Crystal & Symmetry & Method & Result \\
\hline
Mg$_4$In$_5$Sn$_2$ & P2/m & DFT (r2SCAN) & nearest neighbours (In–Sn) 3.03 Å; nearest neighbours (In–In) 3.04 Å; nearest neighbours (Mg–In) 3.06 Å \\
La$_4$Ga$_2$P & C2/m & DFT (r2SCAN) & nearest neighbours (Ga–Ga) 2.65 Å; nearest neighbours (La–P) 2.92 Å \\